Computed values

With RPBE//rev-vdW-DF2, we obtain for the reaction SiH4* → SiH3* + H* on Si-terminated tetragonal MoSi2(112) precovered with 9.7 F per nm² (1.24 nm² cell) (remark: the barrier may be too high, as the path starts above the reactants' lowest state; the surface itself rearranges; the layer rearranges into a higher form than its reference, and a lower one may exist; may include a further rebuilding of the surface) a TS energy vs. gas-phase reactant of 1.48 eV and a ΔΔE_TS (covered − clean, each vs. gas phase) of 0.78 eV.
Calculations on Ga on Si's site next to O on C's site in 4H-SiC (P63mc) (4H polytype, charge -1, on the C site with 4 Si at 1.89 Å and the Si site with 4 C at 1.89 to 1.90 Å) with r2SCAN (remark: such values missed their lab check) yield a Si 2p binding-energy shift from the defect-free crystal in the initial-state approximation (average of 2 atoms 2.3 Å from the defect center) of 0.16 eV, a C 1s binding energy shift relative to defect-free bulk in the initial-state approximation (single atom 2.3 Å from the defect centre) of -0.68 eV, a Si 2p binding energy shift relative to defect-free bulk in the initial-state approximation (single atom 2.4 Å from the defect centre) of -1.00 eV, a C 1s binding-energy shift from the defect-free crystal in the initial-state approximation (average of 2 atoms 2.7 Å from the defect center) of -0.77 eV, a C 1s binding energy shift relative to defect-free bulk in the initial-state approximation (single atom 3.0 Å from the defect centre) of -0.43 eV and a C 1s binding energy shift relative to defect-free bulk in the initial-state approximation (single atom 3.1 Å from the defect centre) of -0.46 eV.
Calculations on an intermediate of the gas-phase ligand exchange Rh(CH3)F5 + Al(CH3)3 → Rh(CH3)2F4 + Al(CH3)2F (quartet, whose only reacting bonds are the old Al-C and the new Al-F, off the path) with PBE0-D3(BJ)//ωB97X-D3(BJ) (remark: not checked against measurements; a species has a lower, rearranged form; a species is a high-lying quartet, not what would really form) yield an enthalpy at 298 K with respect to the infinitely separated reactants of -453.1 kJ mol⁻¹.
Calculations on the point defect Cl<sub>Te</sub> in zinc telluride (F-43m) (net magnetization 1 μB (q = 0), 0 μB (q = -1)) with DD-r2SCAN (remark: one charge is never the lowest (negative U); from an extrapolated curve; such values missed their lab check) yield a lattice relaxation energy in charge state -1, starting from the relaxed structure of charge state 0 of 1.66 eV.